Calculated properties

Task: estimate the r²SCAN+rVV10 result for the TiN(111) slab with NH groups filling all the positions that would continue the N sublattice (surface cell area 1.47 nm²).
Answer: work function (WF) 2.49 eV